Computed values

## θ-aluminum(III) oxide [#12], vacancy–Mg defect pair (VO–MgAl), charge 0, spin 1/2, on the O site with 3 Al at a mean 1.83 Å and the Al site with 6 O at a mean 1.93 Å, about C1 symmetry, nucleus: O with 3 Al at 1.74 to 1.89 Å, 1.74 Å from the atom with the most spin, the lower in isotropic coupling's size of 2 such
PBEsol on HSE06 geometries results
remark: this charge is never the stable one
Fermi contact hyperfine coupling a_iso of ¹⁷O: -29.8 MHz
anisotropic ¹⁷O hyperfine coupling constant b (A∥ = a + 2b): -5.95 MHz
¹⁷O quadrupole coupling constant: 3.80 MHz
net unpaired spin inside the atomic Voronoi polyhedron: 0.039 electrons